gas-phase reaction Sn(tBu)(NMe2)3 → SnH(tBu)(NMe2)2 + MeN=CH2 / transition-state theory on ωB97M-V//PBE0-D3(BJ) (remark: not checked against measurements) / log10 of the high-pressure rate constant in s⁻¹ (200 °C) -13.0 / log10 of the high-pressure rate constant in s⁻¹ (300 °C) -8.4 / log10 of the high-pressure rate constant in s⁻¹ (400 °C) -5.1
the gas-phase reaction Ti(NiPr2)4 → TiH(NiPr2)3 + iPrN=CMe2 / transition-state theory on r²SCAN-D4//PBE0-D3(BJ) (remark: not checked against measurements) / log10 of the high-pressure rate constant in s⁻¹ (200 °C) -7.0 / log10 of the high-pressure rate constant in s⁻¹ (300 °C) -3.4 / log10 of the high-pressure rate constant in s⁻¹ (400 °C) -0.8
the gas-phase reaction SnMe3(O2CH) → SnHMe3 + CO2 / transition-state theory on CCSD(T)//PBE0-D3(BJ) (remark: not checked against measurements) / log10 of the high-pressure rate constant in s⁻¹ (200 °C) -6.1 / log10 of the high-pressure rate constant in s⁻¹ (300 °C) -2.7 / log10 of the high-pressure rate constant in s⁻¹ (400 °C) -0.3
gas-phase reaction GeCl3(OtBu) → GeCl3(OH) + Me2C=CH2 / transition-state theory on CCSD(T)//PBE0-D3(BJ) (remark: not checked against measurements) / log10 of the high-pressure rate constant in s⁻¹ (200 °C) -9.1 / log10 of the high-pressure rate constant in s⁻¹ (300 °C) -5.0 / log10 of the high-pressure rate constant in s⁻¹ (400 °C) -2.2
gas-phase reaction HfCl3(NEt2) → HfCl3(NHEt) + C2H4 / transition-state theory on ωB97M(2)//PBE0-D3(BJ) (remark: not checked against measurements) / log10 of the high-pressure rate constant in s⁻¹ (200 °C) -23.1 / log10 of the high-pressure rate constant in s⁻¹ (300 °C) -16.7 / log10 of the high-pressure rate constant in s⁻¹ (400 °C) -12.2
gas-phase reaction InH2Me → InH + CH4 / transition-state theory on ωB97M-V//PBE0-D3(BJ) (remark: not checked against measurements) / log10 of the high-pressure rate constant in s⁻¹ (200 °C) -13.9 / log10 of the high-pressure rate constant in s⁻¹ (300 °C) -9.1 / log10 of the high-pressure rate constant in s⁻¹ (400 °C) -5.7
gas-phase reaction SbH2(NEt2) → SbH2(NHEt) + C2H4 / transition-state theory on PBE0-D3(BJ) (remark: not checked against measurements) / log10 of the high-pressure rate constant in s⁻¹ (200 °C) -14.1 / log10 of the high-pressure rate constant in s⁻¹ (300 °C) -9.3 / log10 of the high-pressure rate constant in s⁻¹ (400 °C) -5.9
the gas-phase reaction AsH2(OSiMe3) → AsH + SiMe3(OH) / transition-state theory on ωB97M(2)//PBE0-D3(BJ) (remark: not checked against measurements; the products need a change of spin) / log10 of the high-pressure rate constant in s⁻¹ (200 °C) -10.9 / log10 of the high-pressure rate constant in s⁻¹ (300 °C) -6.7 / log10 of the high-pressure rate constant in s⁻¹ (400 °C) -3.7
the gas-phase reaction NbHCl4 → NbCl3 + HCl / transition-state theory on ωB97M-V (remark: not checked against measurements; spin-contaminated; the products need a change of spin) / log10 of the high-pressure rate constant in s⁻¹ (200 °C) -3.6 / log10 of the high-pressure rate constant in s⁻¹ (300 °C) -0.5 / log10 of the high-pressure rate constant in s⁻¹ (400 °C) 1.7
gas-phase reaction Ga(NMe2)3 → GaH(NMe2)2 + MeN=CH2 / transition-state theory on ωB97M(2)//PBE0-D3(BJ) (remark: not checked against measurements) / log10 of the high-pressure rate constant in s⁻¹ (200 °C) -8.0 / log10 of the high-pressure rate constant in s⁻¹ (300 °C) -4.2 / log10 of the high-pressure rate constant in s⁻¹ (400 °C) -1.6
the gas-phase reaction Mg(NHMe)2 → MgH(NHMe) + HN=CH2 / transition-state theory on PBE0-D3(BJ) (remark: not checked against measurements; the saddle lies below the separated products) / log10 of the high-pressure rate constant in s⁻¹ (200 °C) -1.8 / log10 of the high-pressure rate constant in s⁻¹ (300 °C) 0.8 / log10 of the high-pressure rate constant in s⁻¹ (400 °C) 2.7
gas-phase reaction GeCl3(O2CH) → GeHCl3 + CO2 / transition-state theory on PBE0-D3(BJ) (remark: not checked against measurements) / log10 of the high-pressure rate constant in s⁻¹ (200 °C) -7.9 / log10 of the high-pressure rate constant in s⁻¹ (300 °C) -4.3 / log10 of the high-pressure rate constant in s⁻¹ (400 °C) -1.7
gas-phase reaction Ge(NEt2)2 → Ge(NHEt)(NEt2) + C2H4 / transition-state theory on ωB97M-V//PBE0-D3(BJ) (remark: not checked against measurements) / log10 of the high-pressure rate constant in s⁻¹ (200 °C) -16.4 / log10 of the high-pressure rate constant in s⁻¹ (300 °C) -11.2 / log10 of the high-pressure rate constant in s⁻¹ (400 °C) -7.5
gas-phase reaction Sc(OtBu)3 → Sc(OH)(OtBu)2 + Me2C=CH2 / transition-state theory on r²SCAN-D4//PBE0-D3(BJ) (remark: not checked against measurements) / log10 of the high-pressure rate constant in s⁻¹ (200 °C) -14.5 / log10 of the high-pressure rate constant in s⁻¹ (300 °C) -9.8 / log10 of the high-pressure rate constant in s⁻¹ (400 °C) -6.4
the gas-phase reaction Nb(OtBu)5 → Nb(OH)(OtBu)4 + Me2C=CH2 / transition-state theory on ωB97M-V (remark: not checked against measurements) / log10 of the high-pressure rate constant in s⁻¹ (200 °C) -8.2 / log10 of the high-pressure rate constant in s⁻¹ (300 °C) -4.3 / log10 of the high-pressure rate constant in s⁻¹ (400 °C) -1.5
gas-phase reaction Sn(iPr)(NMe2)3 → SnH(iPr)(NMe2)2 + MeN=CH2 / transition-state theory on ωB97M-V//PBE0-D3(BJ) (remark: not checked against measurements) / log10 of the high-pressure rate constant in s⁻¹ (200 °C) -13.4 / log10 of the high-pressure rate constant in s⁻¹ (300 °C) -8.7 / log10 of the high-pressure rate constant in s⁻¹ (400 °C) -5.4